DFT results

At the HSE06 level, an O vacancy plus H close to the interface between orthorhombic-phase Hf0.5Zr0.5O2(100) and amorphous SiO2 (5.7 angstroms inside the SiO2 (amorphous) from interface 1) (remark: one site in one model; includes a wider rearrangement of the stack; not checked against measurements) shows a binding energy (positive if bound) relative to interstitial H 2.8 Å into the amorphous SiO2 (Fermi level at mid-gap of orthorhombic Hf0.5Zr0.5O2) of -0.07 eV.